First-principles data

LiGeSi (No. 160), (112̄0) surface, 5.8 Å thick film by PBEsol+D3(BJ)+SOC -> density of states N(E) averaged over approximately E_F ± 0.2 eV 0.265 states/eV per atom
VSn₂S₆ (No. 12) by r²SCAN+rVV10 -> density of states N(E) averaged over approximately E_F ± 0.2 eV 0.190 states/eV per atom, spin polarization near the Fermi level 79.80 %, maximum atom-resolved spin moment 1.157 μ_B
TiVSi4 (P2/c), (001) surface, 11.5 Å film by MS2 -> density of states N(E) averaged over approximately E_F ± 0.2 eV 0.497 states/eV per atom
Au₃In₂Sb (No. 12), (010) surface, 5.2 Å thick film by DFT-PBE (remark: doubtful) -> density of states N(E) averaged over approximately E_F ± 0.2 eV 0.342 states/eV per atom